Calculated properties

With DFT-r2SCAN, we obtain for an O atom (bonded to 3 In; 2.83 Å from the defect) (the lower in shift of 2 such) at interstitial H (charge +1; as a hydroxyl; nearest metals In at 2.7 Å, In at 2.8 Å, In at 3.1 Å, In at 3.2 Å and In at 3.2 Å) in amorphous In2O3 (remark: not checked against measurements; a learned potential made the glass; includes a lasting rearrangement of the glass; without the cell's charged background, about 0.2 eV higher per unit of positive charge; with the core hole its sign may differ) an initial-state O 1s binding energy relative to the average for oxygen in the defect-free film of -0.42 eV and an O 1s binding energy shift without final-state effects, relative to the same atom in the absence of the defect of 0.13 eV.